DFT results

formula	method	result
pseudomorphic Cu on Ir(110)	r2SCAN+rVV10	biaxial misfit strain (positive if stretched) (against its own fcc (110)) 7.7 %
osmium film strained to the in-plane lattice constant of bare MgO(100)	r2SCAN+rVV10	biaxial misfit strain (positive if stretched) (against bcc (100) at the same volume per atom) -2.1 %